Calculated properties

With hybrid DFT (HSE06), we obtain for an oxygen divacancy (v$_{O}$–v$_{O}$) in monoclinic hafnia (most stable geometry for each charge state) (remark: the pair may not be bound; the supercell may bias an open shell's anisotropy; not checked against measurements) an algebraically smallest eigenvalue of P$_{ij}$, the elastic dipole tensor, in the +3 charge state with E$_F$ at the valence-band edge (positive if the crystal expands) of -6.8 eV, an elastic dipole tensor, middle principal component, q = +3, E$_F$ at VBM, positive if the defect expands the lattice of 4.2 eV and a largest principal elastic dipole component, q = +3, Fermi level referenced to and set at the VBM (positive sign for lattice dilation) of 6.9 eV. With DFT (r2SCAN), we obtain for an oxygen divacancy (v$_{O}$–v$_{O}$) in ordered Hf$_{0.5}$Zr$_{0.5}$O$_2$ (space group #7) (chemically ordered alloy, most stable configuration at every charge state) (remark: not checked against measurements) an algebraically smallest eigenvalue of P$_{ij}$, the elastic dipole tensor, in the -2 charge state with E$_F$ at the valence-band edge (positive if the crystal expands) of -9.9 eV, an elastic dipole tensor, middle principal component, q = -2, E$_F$ at VBM, positive if the defect expands the lattice of 5.3 eV and a largest principal elastic dipole component, q = -2, Fermi level referenced to and set at the VBM (positive sign for lattice dilation) of 6.2 eV. Calculations on N on C's site in 4H-SiC (space group P63mc) (in its lowest form at each charge) with DD-r²SCAN (remark: not checked against measurements) yield an algebraically smallest eigenvalue of P$_{ij}$, the elastic dipole tensor, in the +1 charge state with E$_F$ at the valence-band edge (positive if the crystal expands) of -7.4 eV, an elastic dipole tensor, middle principal component, q = +1, E$_F$ at VBM, positive if the defect expands the lattice of -2.6 eV and a largest principal elastic dipole component, q = +1, Fermi level referenced to and set at the VBM (positive sign for lattice dilation) of -2.6 eV. With hybrid DFT (HSE06), we obtain for a substitutional Ti impurity at the Mg site (Ti$_{Mg}$) in periclase (magnesia) (most stable geometry for each charge state) (remark: the supercell may bias an open shell's anisotropy; not checked against measurements) an algebraically smallest eigenvalue of P$_{ij}$, the elastic dipole tensor, in the +1 charge state with E$_F$ at the valence-band edge (positive if the crystal expands) of 0.9 eV, an elastic dipole tensor, middle principal component, q = +1, E$_F$ at VBM, positive if the defect expands the lattice of 2.8 eV and a largest principal elastic dipole component, q = +1, Fermi level referenced to and set at the VBM (positive sign for lattice dilation) of 2.8 eV. With hybrid DFT (HSE06), we obtain for interstitial Ca in bixbyite In2O3 (space group Ia-3) (in the lowest form on its migration path) (remark: not checked against measurements) an algebraically smallest eigenvalue of P$_{ij}$, the elastic dipole tensor, in the +2 charge state with E$_F$ at the valence-band edge (positive if the crystal expands) of 16.8 eV, an elastic dipole tensor, middle principal component, q = +2, E$_F$ at VBM, positive if the defect expands the lattice of 16.8 eV and a largest principal elastic dipole component, q = +2, Fermi level referenced to and set at the VBM (positive sign for lattice dilation) of 17.4 eV. With DFT (r2SCAN), we obtain for a substitutional Ag impurity at the Mo site (Ag$_{Mo}$) in α-molybdenum disilicide (space group #139) (remark: not checked against measurements) a P$_{min}$, lowest principal value of the elastic dipole tensor P$_{ij}$ (P > 0 for expansion) of 5.1 eV, a middle principal value of the elastic dipole tensor P$_{ij}$ (positive = expands the crystal) of 9.3 eV and a highest principal component of the elastic dipole tensor, P$_{max}$ (positive for expansion of the host) of 9.3 eV. Calculations on an O–vacancy defect pair (O$_{N}$–v$_{N}$) in wurtzite gallium(III) nitride (lowest-energy structure on the migration pathway) with hybrid DFT (HSE06) (remark: the pair may not be bound; a rival form or path lies close; not checked against measurements) yield an algebraically smallest eigenvalue of P$_{ij}$, the elastic dipole tensor, in the +2 charge state with E$_F$ at the valence-band edge (positive if the crystal expands) of -2.8 eV, an elastic dipole tensor, middle principal component, q = +2, E$_F$ at VBM, positive if the defect expands the lattice of 1.4 eV and a largest principal elastic dipole component, q = +2, Fermi level referenced to and set at the VBM (positive sign for lattice dilation) of 2.2 eV. Calculations on a Ga vacancy defect (v$_{Ga}$) in CuAu-I ordered In$_{0.5}$Ga$_{0.5}$As (chemically ordered alloy, most stable configuration at every charge state) with DD-r²SCAN (remark: the spin is unsure; not checked against measurements) yield an algebraically smallest eigenvalue of P$_{ij}$, the elastic dipole tensor, in the -1 charge state with E$_F$ at the valence-band edge (positive if the crystal expands) of -5.6 eV, an elastic dipole tensor, middle principal component, q = -1, E$_F$ at VBM, positive if the defect expands the lattice of -5.2 eV and a largest principal elastic dipole component, q = -1, Fermi level referenced to and set at the VBM (positive sign for lattice dilation) of -2.1 eV. Calculations on an interstitial H atom (H$_{i}$) in zircon-type hafnium orthosilicate (lowest-energy structure on the migration pathway) with hybrid DFT (HSE06) (remark: not checked against measurements) yield an algebraically smallest eigenvalue of P$_{ij}$, the elastic dipole tensor, in the +1 charge state with E$_F$ at the valence-band edge (positive if the crystal expands) of -0.5 eV, an elastic dipole tensor, middle principal component, q = +1, E$_F$ at VBM, positive if the defect expands the lattice of 2.6 eV and a largest principal elastic dipole component, q = +1, Fermi level referenced to and set at the VBM (positive sign for lattice dilation) of 5.9 eV. With DFT (r2SCAN), we obtain for the Zn–vacancy pair (Zn$_{Si}$–v$_{Si}$) in diamond cubic silicon (space group #227) (most stable geometry for each charge state) a P$_{min}$ (q = 0), lowest principal value of the elastic dipole tensor P$_{ij}$ (P > 0 for expansion) of -22.1 eV, an intermediate eigenvalue of the elastic dipole tensor in charge state 0 (positive for lattice expansion) of -10.7 eV and a P$_1$ in the 0 charge state (elastic dipole principal values ordered P$_1$ ≥ P$_2$ ≥ P$_3$, positive for dilatation of the crystal) of -10.7 eV. Calculations on a substitutional Zn impurity at the Ga site (Zn$_{Ga}$) in monoclinic gallium(III) oxide (most stable geometry for each charge state) with DD-r²SCAN (remark: not checked against measurements) yield an algebraically smallest eigenvalue of P$_{ij}$, the elastic dipole tensor, in the -1 charge state with E$_F$ at the valence-band edge (positive if the crystal expands) of 3.8 eV, an elastic dipole tensor, middle principal component, q = -1, E$_F$ at VBM, positive if the defect expands the lattice of 4.8 eV and a largest principal elastic dipole component, q = -1, Fermi level referenced to and set at the VBM (positive sign for lattice dilation) of 6.1 eV. With RPBE, we obtain for In on Mo's site next to a vacancy of Mo in Mo (space group Im-3m) (in the lowest form on its migration path) (remark: the same calculation in PBEsol missed its lab check) a P$_{min}$, lowest principal value of the elastic dipole tensor P$_{ij}$ (P > 0 for expansion) of -5.9 eV, a middle principal value of the elastic dipole tensor P$_{ij}$ (positive = expands the crystal) of -0.5 eV and a highest principal component of the elastic dipole tensor, P$_{max}$ (positive for expansion of the host) of -0.5 eV.